## MoOCl4 adsorbed on α-quartz SiO2(0001) with 9.7 geminal silanols per nm², coverage 0.70 per nm², intact
r2SCAN+rVV10 results
remark: this method missed its lab check
adsorption energy (negative if bound): -0.80 eV